r²SCAN on HSE06 geometries gives Mn on Mg's site in MgO [Fm-3m] (charge +1, spin 2, about D4h symmetry) a net spin on all the Mg atoms of 0.02 electrons, a net spin on all the Mn atoms of 3.71 electrons and a net spin on all the O atoms of 0.27 electrons.